First-principles data

With rev-vdW-DF2//r2SCAN+rVV10, we obtain for the etch step (*Si)2(*SiF)CF + HF(g) → (*Si)2CHF + *SiF2 (HF breaking the C-Si dimer bond; C in place of the reacting Si atom) on Si(100)-(2×1), with one F on each dimer atom (1.18 nm² cell) (remark: not checked against measurements) an E_ads of the reactant (negative if bound) of -0.20 eV and an energy of reaction (infinitely separated reactants to product) of -2.22 eV.

Calculations on the reaction O-AlMeCl* + H2O → O-AlCl(OH)* + CH4 (co-reactant's ligand exchange; following O-H* + AlMe2Cl → O-AlMeCl* + CH4; the grafted Al is bonded to one O and one OH of the surface) on hydroxylated α-cristobalite SiO2(101) with 4.9 single silanols per nm² (1.63 nm² surface cell) with ωB97M-V//r2SCAN+rVV10 (remark: not checked against measurements) yield a reactant adsorption energy (negative if bound) of -1.04 eV, a reaction energy ΔE, separated reactants → separated products of -1.42 eV, a ΔE_rxn from the separated reactants to the separated products, at the most favourable site found of -1.60 eV, a reaction energy to the adsorbed product state, referenced to the separated reactants, before desorption of -1.58 eV and a desorption energy of the gas-phase product of 0.16 eV.